Computed values

When CuCdGaS3 (copper cadmium gallium sulfide) [Cm, #8] is calculated with r²SCAN+rVV10, the enthalpy of formation is -0.71 eV atom⁻¹.
We ran r²SCAN on FeSi2 [Cmce] and found that its enthalpy of formation is -0.28 eV atom⁻¹. As measured, it has a formation enthalpy of -18.6 kcal/mol (298 K).
When PrCoGe2 (praseodymium cobalt germanide) [Cmcm, #63] is calculated with r²SCAN+rVV10, the enthalpy of formation is -0.66 eV atom⁻¹.
When PbSe3 (lead selenide) [P21/m, #11] is calculated with r²SCAN+rVV10, the enthalpy of formation is -0.24 eV atom⁻¹.